First-principles data

r2SCAN with semicore states run on amorphous indium gallium zinc oxide with an atomic ratio of In:Ga:Zn = 1:3:2, Ga atom (bonded to 4 O at 1.86 to 1.89 Å), defect-free, quenched sample 7 (remark: such values missed their lab check; a learned potential made the glass) finished: ⁷¹Ga NMR quadrupolar coupling parameter C_Q = -13.3 MHz
r2SCAN run on cubic Mo (Im-3m, no. 229), diffusion of interstitial C, at the highest saddle for diffusion in three dimensions, C next to 4 Mo finished: nearest C–Mo separation = 1.99 Å, shortest distance from C to any Mo site of the undistorted host lattice = 1.76 Å, C jump distance = 1.58 Å